[PET-OMAD-S (machine-learned potential)] YPd₃P (space group I4mm, no. 107): stiffness matrix element C44 = 43.79 GPa, VRH Poisson's ratio = 0.361, longitudinal wave speed cL in a polycrystal = 4.832 km/s, vt (polycrystal) = 2.256 km/s, θD from elastic constants = 294.7 K
[GGA-PBEsol] In2BiS (space group R-3m): stiffness matrix element C44 = 20.55 GPa
[PET-OMat-S (machine-learned potential)] Hf4Nb3 (space group I4/mmm): stiffness matrix element C44 = 42.05 GPa, VRH Poisson's ratio = 0.368, longitudinal wave speed cL in a polycrystal = 3.726 km/s, vt (polycrystal) = 1.701 km/s, θD from elastic constants = 208.6 K
[PET-MAD-S 1.6+D3(BJ) (machine-learned potential)] In₄AlAsBi₄ (space group R3m, no. 160): stiffness matrix element C44 = 18.70 GPa, VRH Poisson's ratio = 0.290, longitudinal wave speed cL in a polycrystal = 3.204 km/s, vt (polycrystal) = 1.744 km/s, θD from elastic constants = 178.1 K
[MACE-MPA-0 (machine-learned potential)] MoRh₂Cu (space group I4/mmm, no. 139): stiffness matrix element C44 = 128.1 GPa, VRH Poisson's ratio = 0.310, longitudinal wave speed cL in a polycrystal = 5.919 km/s, vt (polycrystal) = 3.104 km/s, θD from elastic constants = 430.2 K
[GGA-PBEsol] Au₂CdSiTe₄ (space group I-42m, no. 121): stiffness matrix element C44 = 23.56 GPa, VRH Poisson's ratio = 0.364, longitudinal wave speed cL in a polycrystal = 3.258 km/s, vt (polycrystal) = 1.504 km/s, θD from elastic constants = 162.1 K
[GGA-PBEsol] chromium diphosphide (space group P-6m2, no. 187): stiffness matrix element C44 = 99.11 GPa, VRH Poisson's ratio = 0.270, longitudinal wave speed cL in a polycrystal = 7.529 km/s, vt (polycrystal) = 4.224 km/s, θD from elastic constants = 581.5 K
[PET-OMat-S (machine-learned potential)] HfZn₂Si (space group P4/mmm, no. 123): stiffness matrix element C44 = 55.22 GPa, VRH Poisson's ratio = 0.278, longitudinal wave speed cL in a polycrystal = 4.381 km/s, vt (polycrystal) = 2.429 km/s, θD from elastic constants = 320.5 K
[PET-OMat-S (machine-learned potential)] Y₂ScAg (space group P4mm, no. 99): stiffness matrix element C44 = 33.74 GPa, VRH Poisson's ratio = 0.314, longitudinal wave speed cL in a polycrystal = 3.756 km/s, vt (polycrystal) = 1.957 km/s, θD from elastic constants = 218.7 K
[PET-OMAD-S (machine-learned potential)] Cd₂Mg₂SeTe₃ (space group R3m, no. 160): stiffness matrix element C44 = 9.30 GPa, VRH Poisson's ratio = 0.369, longitudinal wave speed cL in a polycrystal = 3.392 km/s, vt (polycrystal) = 1.547 km/s, θD from elastic constants = 163.2 K
[PET-OMat-S (machine-learned potential)] Nb₄Pt (space group R-3m, no. 166): stiffness matrix element C44 = 60.18 GPa, VRH Poisson's ratio = 0.357, longitudinal wave speed cL in a polycrystal = 5.002 km/s, vt (polycrystal) = 2.359 km/s, θD from elastic constants = 303.3 K
[GGA-PBEsol] BaFeSeO6 (space group P312): stiffness matrix element C44 = 38.51 GPa, maximum spin magnetic moment on a single atom = 1.609 μ_B, VRH Poisson's ratio = 0.308, longitudinal wave speed cL in a polycrystal = 5.866 km/s, vt (polycrystal) = 3.089 km/s, θD from elastic constants = 433.8 K
[PET-OMAD-S (machine-learned potential)] CaPtBN (space group P4/nmm, no. 129): stiffness matrix element C44 = 58.00 GPa, VRH Poisson's ratio = 0.300, longitudinal wave speed cL in a polycrystal = 5.408 km/s, vt (polycrystal) = 2.891 km/s, θD from elastic constants = 405.7 K
[MACE-MPA-0 (machine-learned potential)] CaIrGe₂ (space group R-3m, no. 166): stiffness matrix element C44 = 30.24 GPa, VRH Poisson's ratio = 0.380, longitudinal wave speed cL in a polycrystal = 3.541 km/s, vt (polycrystal) = 1.557 km/s, θD from elastic constants = 192.2 K
[PET-OMAD-S (machine-learned potential)] TiSi₂C₃ (space group P3m1, no. 156): stiffness matrix element C44 = 43.73 GPa, VRH Poisson's ratio = 0.302, longitudinal wave speed cL in a polycrystal = 9.378 km/s, vt (polycrystal) = 4.991 km/s, θD from elastic constants = 741.9 K
[MACE-MPA-0 (machine-learned potential)] Sc2PdCu (space group P4/mmm): stiffness matrix element C44 = 42.09 GPa, VRH Poisson's ratio = 0.308, longitudinal wave speed cL in a polycrystal = 4.803 km/s, vt (polycrystal) = 2.527 km/s, θD from elastic constants = 322.7 K
[SevenNet-l3i5 (machine-learned potential)] Ag₂ZrF₆ (space group P-31m, no. 162) (remark: doubtful: the cell is unstable against strain in DFT): stiffness matrix element C44 = 9.47 GPa, VRH Poisson's ratio = 0.436, longitudinal wave speed cL in a polycrystal = 3.414 km/s, vt (polycrystal) = 1.153 km/s, θD from elastic constants = 153.0 K
[PET-OMAD-S (machine-learned potential)] Zn5S4Se (space group I-4): stiffness matrix element C44 = 45.12 GPa, VRH Poisson's ratio = 0.307, longitudinal wave speed cL in a polycrystal = 5.084 km/s, vt (polycrystal) = 2.681 km/s, θD from elastic constants = 329.8 K
[PET-OMat-S (machine-learned potential)] TaWMoAs₃ (space group R3, no. 146): stiffness matrix element C44 = 159.6 GPa, VRH Poisson's ratio = 0.255, longitudinal wave speed cL in a polycrystal = 5.394 km/s, vt (polycrystal) = 3.092 km/s, θD from elastic constants = 399.2 K
[PET-OMat-S+D3(BJ) (machine-learned potential)] HfSn₄S₆Se₄ (space group P3m1, no. 156): stiffness matrix element C44 = 11.09 GPa, VRH Poisson's ratio = 0.252
[rigid-ion Morse (force field)] BaSr₂CoSi₂O₈ (space group P-3m1, no. 164): stiffness matrix element C44 = 38.10 GPa, VRH Poisson's ratio = 0.278, longitudinal wave speed cL in a polycrystal = 5.563 km/s, vt (polycrystal) = 3.086 km/s, θD from elastic constants = 428.7 K
[PET-OMat-S (machine-learned potential)] NaNbO₂ (space group R3m, no. 160): stiffness matrix element C44 = 52.61 GPa, VRH Poisson's ratio = 0.239, longitudinal wave speed cL in a polycrystal = 7.079 km/s, vt (polycrystal) = 4.147 km/s, θD from elastic constants = 608.5 K
[GGA-PBEsol] InGa₄P₃Sb₂ (space group R3m, no. 160): stiffness matrix element C44 = 32.63 GPa, VRH Poisson's ratio = 0.265, Vickers hardness (empirical model) = 5.370 GPa, longitudinal wave speed cL in a polycrystal = 4.737 km/s, vt (polycrystal) = 2.678 km/s, θD from elastic constants = 305.5 K
[PET-OMat-S (machine-learned potential)] Lu10CuAu (space group I4/mmm): stiffness matrix element C44 = 34.98 GPa, VRH Poisson's ratio = 0.275, longitudinal wave speed cL in a polycrystal = 2.822 km/s, vt (polycrystal) = 1.573 km/s, θD from elastic constants = 174.5 K
[MACE-MPA-0 (machine-learned potential)] Nb₄Ru₂Mo₃ (space group P-3m1, no. 164): stiffness matrix element C44 = 111.1 GPa, VRH Poisson's ratio = 0.341, longitudinal wave speed cL in a polycrystal = 6.347 km/s, vt (polycrystal) = 3.118 km/s, θD from elastic constants = 411.2 K
[PET-OMAD-S (machine-learned potential)] Ga₇AlSb₈ (space group R3m, no. 160): stiffness matrix element C44 = 23.06 GPa, VRH Poisson's ratio = 0.270, Vickers hardness (empirical model) = 3.952 GPa, longitudinal wave speed cL in a polycrystal = 3.920 km/s, vt (polycrystal) = 2.200 km/s, θD from elastic constants = 238.4 K
[PET-OMat-S (machine-learned potential)] BaPt₃Cu₂ (space group P6/mmm, no. 191): stiffness matrix element C44 = 51.28 GPa, VRH Poisson's ratio = 0.311, longitudinal wave speed cL in a polycrystal = 3.829 km/s, vt (polycrystal) = 2.004 km/s, θD from elastic constants = 252.4 K
[PET-OMat-S (machine-learned potential)] PbGe₇ (space group I-42m, no. 121): stiffness matrix element C44 = 41.87 GPa, VRH Poisson's ratio = 0.228, longitudinal wave speed cL in a polycrystal = 4.054 km/s, vt (polycrystal) = 2.406 km/s, θD from elastic constants = 267.3 K
[PET-OMAD-S+D3(BJ) (machine-learned potential)] MgSc2HfO6 (space group R-3): stiffness matrix element C44 = 53.73 GPa, VRH Poisson's ratio = 0.244, longitudinal wave speed cL in a polycrystal = 6.472 km/s, vt (polycrystal) = 3.766 km/s, θD from elastic constants = 548.5 K
[GGA-PBEsol] K₂FeGeTe₄ (space group I-42m, no. 121): stiffness matrix element C44 = 7.11 GPa, maximum spin magnetic moment on a single atom = 3.237 μ_B, VRH Poisson's ratio = 0.287, longitudinal wave speed cL in a polycrystal = 2.648 km/s, vt (polycrystal) = 1.447 km/s, θD from elastic constants = 152.9 K
[PET-OMAD-S (machine-learned potential)] Au3NbSe3Te (space group R3m): stiffness matrix element C44 = 18.12 GPa, VRH Poisson's ratio = 0.305, longitudinal wave speed cL in a polycrystal = 2.451 km/s, vt (polycrystal) = 1.298 km/s, θD from elastic constants = 142.3 K
[GGA-PBEsol] In₃Ga₃AlAs₇ (space group R3m, no. 160): stiffness matrix element C44 = 29.52 GPa, VRH Poisson's ratio = 0.274, Vickers hardness (empirical model) = 4.988 GPa, longitudinal wave speed cL in a polycrystal = 4.498 km/s, vt (polycrystal) = 2.511 km/s, θD from elastic constants = 284.6 K